We ran HSE06 under pressure (with r2SCAN+rVV10's cells and pressures) on K3Na2Se4I in R-3m and found that its HSE06 hydrostatic gap deformation potential ∂E_g/∂ln V is -0.33 eV and its HSE06 volume deformation potential of the minimum direct band gap is -0.33 eV.
We ran HSE06, on r2SCAN's cells on CsKTe in Pbca and found that its HSE06 hydrostatic gap deformation potential ∂E_g/∂ln V is -1.53 eV and its HSE06 gap pressure coefficient ∂E_g/∂p is 145.6 meV per GPa.
We ran HSE06 under pressure (with r2SCAN+rVV10's cells and pressures) on cesium hexabromoselenate in Fm-3m and found that its HSE06 hydrostatic gap deformation potential ∂E_g/∂ln V is 2.56 eV and its HSE06 volume deformation potential of the minimum direct band gap is 1.60 eV.